Computed values

Q: What does DFT-PBEsol give for the Co impurity on the (111) surface of cubic copper [Fm-3m, no. 225] (unreconstructed, with the B step (close-packed, with a triangular microfacet), on the vicinal (332) surface with terraces 11.7 Å wide, one Co per 7.6 Å of step, with Co in place of a top-layer Cu atom in the terrace's middle) (remark: converged only to about 0.04 eV)?
A: The work-function shift Δφ with respect to the clean surface is 0.06 eV.

Task: estimate the DFT-r2SCAN result for the C-La pair (C_O–La_Hf) in monoclinic hafnium dioxide (charge -1, at a 4-fold site of O, C1 symmetry, atom: the defect's C, with 1 O, 3 Hf and 1 La as neighbours).
Answer: largest eigenvalue of the on-site force-constant matrix (all other atoms held fixed) 31.7 eV/Å², on-site force constant along the intermediate principal axis (all other atoms fixed) 16.1 eV/Å² and smallest eigenvalue of the on-site force-constant matrix with all other atoms held fixed 12.3 eV/Å²

Task: estimate the LAK on r²SCAN geometries result for a Ga atom (bonded to 4 O; 2.60 Å from the defect) at interstitial H (charge +1; as a hydroxyl; nearest metals Ga at 2.5 Å, Ga at 2.6 Å, In at 2.8 Å, Ga at 2.8 Å and In at 2.9 Å) in a-In-Ga-O (cation ratio In:Ga = 1:5) (remark: such values missed their lab check; a learned potential made the glass).
Answer: quadrupole interaction constant C_Q of the ⁷¹Ga nucleus -28.5 MHz

Task: estimate the DFT-r2SCAN result for a metal with a share of the trapped electrons at an O vacancy holding one H (charge -1; with two electrons trapped on metals) in a-Ga-Zn-O (cation ratio Ga:Zn = 2:1) (remark: such values missed their lab check; a learned potential made the glass; some sites may ionize in a larger cell; some sites include a lasting rearrangement of the glass).
Answer: magnitude of the ⁶⁷Zn quadrupole coupling constant C_Q, averaged over 11 sites where the metal is Zn 24.8 MHz, minimum absolute nuclear quadrupole coupling constant C_Q of zinc-67 among 11 sites where that atom is zinc 12.4 MHz, largest absolute ⁶⁷Zn quadrupole coupling constant C_Q among 11 sites occupied by Zn 44.6 MHz, 1σ spread in the magnitude of C_Q(⁶⁷Zn) across 11 Zn sites 10.5 MHz, mean absolute ⁷¹Ga NQCC (C_Q) across 40 sites where that atom is Ga 24.7 MHz and minimum absolute ⁷¹Ga quadrupolar coupling constant C_Q among 40 sites where that atom is Ga 11.5 MHz

Task: estimate the LAK on r²SCAN geometries result for a Zn atom (bonded to 4 O; 3.55 Å from the defect) at an O vacancy with one H 2.6 Å away (charge -1; as H on metal; the missing O was bonded to 2 In and 2 Zn; the metals nearest to the vacant site are In at 1.6 Å, In at 2.0 Å, Zn at 2.2 Å, Zn at 2.3 Å and Ga at 3.4 Å) in low-density amorphous InGaZnO₄ (5.24 g/cm³) (remark: such values missed their lab check; a learned potential made the glass; metals trap two of the electrons, and in HSE06 such forms are almost never as stable as charge +1).
Answer: C_Q (e²qQ/h) of ⁶⁷Zn -37.8 MHz

Task: estimate the rev-vdW-DF2//r²SCAN+rVV10 result for Ru(EtCp)2 adsorbed on bare MgO(100) (coverage 0.71 per nm², intact) (remark: not checked against measurements).
Answer: adsorption energy, negative when adsorption is favourable -0.65 eV

Task: estimate the DFT-PBEsol result for the band of the bend of CH bonded to two C and Ir (the 2nd highest in wavenumber of 5 such; one mode per cell) at the reacting site after the step RuCp2 → Ru(C5H5)* + C5H5* on Ir(111) (clean) (1.0 nm² cell) (remark: such values missed their lab check in r2SCAN+rVV10; the product may have lower forms).
Answer: band position (harmonic approximation) 1200 1/cm

Q: What does DFT-r2SCAN give for interstitial C (Cᵢ) in β-silicon carbide (3C polytype, charge +1, D2 but nearly D2d symmetry, local vibrational mode: the only one, mainly a stretch of C-C)?
A: The harmonic vibrational frequency shift on substituting ¹³C for the defect's ¹²C is -30.7 1/cm and the harmonic isotope shift ν(¹³C) − ν(¹²C) for one C neighbor 1.31 Å from the defect's C is -30.7 1/cm.

Task: estimate the PBEsol on rescaled r²SCAN geometries result for a suspended (0001)-oriented film, 1.25 nm in thickness, of hexagonal palladium silicide [P-62m, no. 189] (7 atomic layers, both faces Pd/Si-terminated and cut 1.75 Å above the next Pd/Si layer, 300 K, current along [11-20]) (remark: not checked against measurements).
Answer: width-normalised Sharvin conductance GSh/W 4.06 G₀/nm, specific ballistic conductance Gb/A 0.254 ×10¹⁵ S/m², ballistic conductance per unit area relative to bulk 0.721 and (σ/τ)/(σ/τ)_bulk at equal constant τ 0.862

Task: estimate the DFT (LDA) result for perovskite SrTiO₃ with 1 Sr replaced by Ca and 1 Ti by Zr in a supercell of 8 formula units (one quasi-random cell, stress-free, space group P1, pseudocubic axes a ≤ b ≤ c) (remark: the same calculation in r2SCAN+rVV10 missed its lab check; the perovskite cell's tilts and polarity may come from its cation order; the cell is polar, so this may be a frozen ferroelectric's response; omits the quantum motion that keeps real SrTiO3 non-polar).
Answer: soft-mode frequency along the a axis 92 1/cm, soft-mode frequency ωs in the b direction 52 1/cm, c-axis soft-mode frequency 144 1/cm, relative contribution of the soft mode to the lattice dielectric constant along a 0.14, fraction of the b-axis ionic permittivity due to the soft mode 0.21 and Δε_soft/ε_ion along c 0.16

Q: What does r²SCAN-D4//ωB97X-D3(BJ) give for the WCl₄(thf)⁺ + Cl⁻ ion-pair channel in electron collisions with gas-phase WCl₅(thf) (thf: tetrahydrofuran) (remark: not checked against measurements)?
A: The thermochemical threshold Eth(0 K) is 6.47 eV.

Task: estimate the PBEsol on rescaled r²SCAN geometries result for an added fluorine atom in amorphous Ru₇₀Ta₃₀ (in one cell, at the highest saddle of the easiest endless path, with nearby atoms Ta 2.04, Ta 2.06, Ru 2.24 Å away, without zero-point energy) (remark: not checked against measurements; the glass itself settled at a site, which makes this unsure; a most stable site has a host atom moved to another place, and a lower one may have been missed; for H in metallic glasses such barriers are mostly above the measured ones; a learned potential made the glass).
Answer: diffusivity activation energy (Ea) 2.01 eV

Task: estimate the r²SCAN on HSE06 geometries result for the La-La pair (La_Al–La_Al) in corundum (aluminium oxide) (charge -1, spin 1/2, about C1 symmetry, nucleus: O with 3 Al at 1.79 to 1.98 Å and 1 La at 2.20 Å, 2.2 Å from the atom with the most spin).
Answer: e²qQ/h for ¹⁷O 3.75 MHz and Voronoi atomic spin population ρ 0.087 electrons

Q: What does DFT-r2SCAN give for a Ga atom (neighbours O at 1.85, 1.86 and 1.88 Å; H at 1.55 Å; nearest metal Zn at 2.98 Å; 1.55 Å from the defect) at interstitial H (charge -1; as H on metal; nearest metals Ga at 1.5 Å, Zn at 2.0 Å, Ga at 3.0 Å, Ga at 3.3 Å and Ga at 3.3 Å) in a-Ga-Zn-O (cation ratio Ga:Zn = 5:1) (remark: not checked against measurements; a learned potential made the glass; usually not the lowest form at this charge; includes a lasting rearrangement of the glass; without the cell's charged background, about 0.2 eV higher per unit of positive charge; with the core hole its sign may differ)?
A: The ΔEB(Ga 1s, initial state) with respect to the pristine-film Ga average is 0.09 eV and the Ga 1s binding energy shift without final-state effects, relative to the same atom in the absence of the defect is 0.28 eV.

Q: What does DFT-r2SCAN give for a Zn atom (bonded to 4 O; 3.72 Å from the defect) (the lower in coupling of 2 such) at interstitial H (charge -1; as a hydroxyl; nearest metals Ga at 2.3 Å, Ga at 2.5 Å, Ga at 2.5 Å, Zn at 3.0 Å and Zn at 3.5 Å) in amorphous Ga-Zn oxide (Ga:Zn = 1:2) (remark: such values missed their lab check; a learned potential made the glass; metals trap two of the electrons, and in HSE06 such forms are almost never as stable as charge +1)?
A: The C_Q (e²qQ/h) of ⁶⁷Zn is -10.6 MHz and the quadrupole asymmetry parameter η is 0.63.

Task: estimate the DFT-r2SCAN result for an O atom (bonded to 3 In and 1 Ga; 2.64 Å from the defect) at interstitial H (charge +1; as a hydroxyl; nearest metals In at 2.3 Å, In at 2.6 Å, In at 2.7 Å, In at 2.9 Å and In at 3.3 Å) in amorphous In-Ga-Zn-O (In:Ga:Zn = 3:1:1) (remark: not checked against measurements; a learned potential made the glass; includes a lasting rearrangement of the glass; without the cell's charged background, about 0.2 eV higher per unit of positive charge; with the core hole its sign may differ).
Answer: ΔEB(O 1s, initial state) with respect to the pristine-film O average -0.10 eV and O 1s binding energy shift without final-state effects, relative to the same atom in the absence of the defect 0.09 eV

Q: What does HSE06//r²SCAN+rVV10 give for a rearranged form of α-cristobalite SiO2(101) with NH2, after adsorbing 2.5 HF per nm² (1.63 nm² cell) (remark: the surface is metastable, as it has a lower form)?
A: The shift of the vacuum level from the unmodified surface, relative to the potential deep in the slab is 0.91 eV.

Q: What does LAK ΔSCF on r²SCAN geometries give for an Al atom (bonded to 4 O at 1.73 to 1.81 Å; 3.4 Å into the amorphous Al2O3 from the electrode's outer plane) in a stack of TaN(001)–amorphous Al₂O₃–TaN(001) junction (remark: atoms' shifts narrowly missed their lab check; one small model of the interface; the stack has a lower, rebuilt form; the oxide's binding energies are probably too high)?
A: The Fermi-level-referenced Al 2p binding energy (calibrated with one measured line) is 76.22 eV.

Q: What does HSE06 on r²SCAN geometries give for an In atom (with a share of the trapped electrons; neighbours O at 2.04, 2.10 and 2.30 Å; nearest metal Zn at 2.73 Å; 1.82 Å from the defect) at an O vacancy holding one H (charge -1; as H on metal; the missing O was bonded to 1 In and 2 Zn; nearest metals Zn at 1.6 Å, Zn at 1.8 Å, In at 1.8 Å, In at 2.8 Å and Zn at 2.8 Å) in amorphous In-Ga-Zn-O (In:Ga:Zn = 1:1:4) (remark: such values missed their lab check, which had only other elements; a learned potential made the glass; metals trap two of the electrons, and in HSE06 such forms are almost never as stable as charge +1)?
A: The ¹¹⁵In NMR quadrupolar coupling parameter C_Q is 333 MHz and the quadrupole asymmetry parameter η is 0.81.

Task: estimate the ωB97M-V/C-PCM//B3LYP-D4 result for SiF₃–NHBH₂ + H2O (aqueous Si–N cleavage assisted by H₃PO₄, SiBN cluster model) (3 further explicit waters, etchant at 1 mol/L, associative path) (remark: this method missed its lab check; the change with temperature is unreliable; ωB97M-V's Si-N barriers are far below those from measured etch rates).
Answer: log10(k_Eyring/s⁻¹) per bond at 80 °C with 1 mol/L etchant -0.7 and log10(k_Eyring/s⁻¹) per bond at 160 °C with 1 mol/L etchant -0.2

Task: estimate the CCSD(T)//ωB97X-D3(BJ) result for the gas-phase dissociation AlMe3(NMe3) → AlMe3 + NMe3 (remark: not checked against measurements).
Answer: BDE at 0 K 1.24 eV

Q: What does HISS give for a near-interface H interstitial at Al₂SiO₅ on GaN(0001) (2.8 Å into the amorphous Al2SiO5 from interface 2, the N face, (000-1), of GaN against Al2SiO5, bonded to 1 O at charge +1, bonded to 1 Al at charge -1, Fermi level at the VBM of GaN, against H2 molecules) (remark: one site in one model; its depth differs with its charge; not checked against measurements)?
A: The formation energy, charge state +1 is -3.70 eV.

Task: estimate the DFT-r2SCAN result for a threefold-coordinated As with a dangling bond, bonded to one As, one Ga and one In, near the interface of Al₂O₃ on the As-terminated In₀.₅Ga₀.₅As(001) surface (1.4 Å into the In0.5Ga0.5As from interface 2, the lower As-terminated (001) face of In0.5Ga0.5As against Al2O3, total charge 0, reaction: As-H + H2O → As-OH + H2) (remark: one path at one site in one model; an end point may not be fully relaxed; may include a change elsewhere in the stack; more than one step, with one saddle converged; not checked against measurements).
Answer: transition-state energy relative to the isolated neutral passivated site and gas-phase H₂O 0.89 eV

Task: estimate the r²SCAN-D4/SMD//B3LYP-D4 with no outer waters result for the aqueous equilibrium [Ir(H2O)6]³⁺ + CH2N5⁻ ⇌ [Ir(CH3N5)(OH)(H2O)4]²⁺ + H2O (ligand, in any protonation state: 5-aminotetrazolate) (remark: the same calculation in ωB97M-V/SMD missed its lab check; the method's mean absolute error on like measurements is 10.1 log units).
Answer: log₁₀ K_bind (25 °C) 24.9

Q: What does DFT-r2SCAN give for O bound to the C vacancy in hexagonal vanadium aluminum carbide [P6₃/mmc, no. 194] (O next to 6 V, including the vacancy's formation, O taken from H2O with release of H2, removed C referred to the pure element) (remark: not checked against measurements)?
A: The dissolution energy neglecting zero-point vibrations is 0.53 eV and the zero-point-corrected energy of solution ΔE_sol is 0.32 eV.

Task: estimate the rev-vdW-DF2 result for the band of the bend of SiH bonded to three Si (2 modes per cell) at the reacting site after the step PH3(g) → PH2* + H* (at the two atoms of one dimer (bare Si and bare Si)) on clean Si₀.₇₅Ge₀.₂₅(001) with the 2×1 reconstruction (2.4 nm² cell) (remark: the product may have lower forms).
Answer: mean harmonic wavenumber weighted by IR intensity 596 1/cm

Task: estimate the ωB97M-V//ωB97X-D3(BJ) result for the gas-phase ligand metathesis Co(acac)2 + SiH₂Cl₂ → Co(acac)Cl + SiH₂ClOC(CH₃)(CHC(CH₃)(O)) (acac: acetylacetonate) (remark: not checked against measurements; the saddle lies below the separated products).
Answer: ΔH_act at 298 K (quartet PES, separated reactants as zero) 19.5 kJ/mol

Task: estimate the rev-vdW-DF2 result for the reaction CH₃OH* → CH₂OH* + H* on Ru(10-15) precovered with 0.6 p-cymene per nm² (1.69 nm² cell, cymene: p-cymene) (remark: the search may have missed a lower arrangement of the layer).
Answer: transition-state C–H bond length for the bond being broken 1.44 Å, absolute value of the transition-state imaginary frequency, frozen slab 848 1/cm, Q_ads^TS (Bader, net) -0.15 e and ZPE correction to Ea,fwd -0.17 eV

Task: estimate the RPBE on r²SCAN geometries result for Co-site Cd (Cd_Co) in cubic cobalt disilicide [Fm-3m, no. 225] (remark: not checked against measurements).
Answer: solution energy of Cd relative to bulk Cd and bulk Co 3.85 eV

Task: estimate the LAK on r²SCAN geometries result for an In atom (bonded to 5 O; to 6 O without the defect; 2.44 Å from the defect) at an O vacancy holding one H (charge +1; as H on metal; the missing O was bonded to 4 In; nearest metals In at 2.1 Å, In at 2.2 Å, In at 2.4 Å, In at 2.7 Å and Zn at 3.0 Å) in amorphous In-Ga-Zn-O (In:Ga:Zn = 2:1:3) (remark: such values missed their lab check, which had only other elements; a learned potential made the glass).
Answer: ¹¹⁵In NMR quadrupolar coupling parameter C_Q 328 MHz

Task: estimate the DD-RSH-CAM result for Mg on Zr's site in ZrO2 [P42/nmc] (remark: this charge state isn't settled).
Answer: d_min(Mg–O), q = +2 1.91 Å and Mg displacement from the ideal lattice site, charge state +2 0.58 Å

Q: What does ωB97M-V/SMD//B3LYP-D4 give for the reaction SiH₂F-SiH₃ + F⁻ (Si-Si cleavage, aqueous, Si cluster model) (3 further explicit waters, etchant at 1 mol/L, associative path) (remark: this method missed its lab check; no saddle was found, so a constrained structure stands in for it)?
A: The Eel(TS3, Si–O forming) − Eel(separated reactants) is -0.4 kJ/mol.